Computed values

r2SCAN+rVV10 predicts that (cyclopentadienyl)tris(dimethylamido)hafnium adsorbed on a full inhibitor layer of 1-octanethiol (bound by OctSH + OH* → C8H17S* + H2O; 4.2 per nm²) on amorphous HfO2 with 6.7 OH per nm² (1.19 nm² cell) (remark: one patch of a glass that a learned potential made) has a shortest distance from the molecule's Hf to an inhibitor's H of 3.22 angstrom, an elevation of the precursor's Hf above the highest non-hydrogen atom of the undisturbed layer of 2.1 angstrom and a net Bader charge on the adsorbed molecule of 0.01 e. optB88-vdW//r2SCAN+rVV10 gives MoOCl4 adsorbed on a full inhibitor layer of 3-hexyne (bound by hexyne → C6H9* + ½ H2; 2.8 per nm²), less one molecule per cell, on bare (100) face of TiN (simulation cell cross-section 1.78 nm²) (remark: not checked against measurements; its electronic state is in doubt) a molecular ΔE_ads (negative for binding) of -4.69 eV. transition-state theory on ωB97M-V//r2SCAN+rVV10 predicts that the reaction O-H* + MoO2Cl2 → O-MoO2Cl* + HCl at a full inhibitor layer of (dimethylamino)dimethyl(3,3,3-trifluoropropyl)silane (bound by SiMe2(C2H4CF3)(NMe2) + H* → SiC5H10F3* + C2H7N; 2.1 per nm²) on amorphous SiO2 with 4.1 OH per nm² (1.45 nm² cell, gas at 10 Pa) (remark: not checked against measurements; an unconfirmed saddle; one patch of a glass that a learned potential made; the slab has a lower form; with estimated vibrations) has a log10 of the net turnover frequency in s⁻¹ at 250 °C, neglecting competing reactions of -4.0, a log10 of the net turnover frequency in s⁻¹ at 400 °C, neglecting competing reactions of -3.3 and a log10 of the net turnover frequency in s⁻¹ at 550 °C, neglecting competing reactions of -2.9. r2SCAN+rVV10 predicts that the reaction Mo(CO)6 → Mo(CO)5* + CO* on 0.50 ML O/W(110) in the (2×1) phase (3-fold hollow sites) (simulation cell cross-section 1.13 nm²) has a Bader partial charge on the reacting W atom in the transition-state structure of 0.71 e, a Bader partial charge on the reacting Mo atom in the transition-state structure of 1.37 e and a Bader partial charge on the reacting C atom in the transition-state structure of -0.21 e.